Within r2SCAN meta-GGA, InGaZnO4:Ta (R3m) at a doping concentration of 7.7×10²⁰ cm⁻³ (6.25% of In replaced) (crystal with Ga and Zn in separate layers, periodic array of neutral dopants, at the undoped r2SCAN lattice, site symmetry 3m) (remark: not checked against measurements) is found to have a ⟨d_NN⟩ around Ta of 2.020 angstrom, a smallest interatomic separation between Ta and its nearest neighbors (NN) of 1.988 angstrom, a max. Ta NN distance of 2.051 angstrom, a displacement Δr of Ta relative to the host lattice site of 0.08 angstrom and an average nearest-neighbor distance of the replaced atom in the undoped crystal of 2.188 angstrom.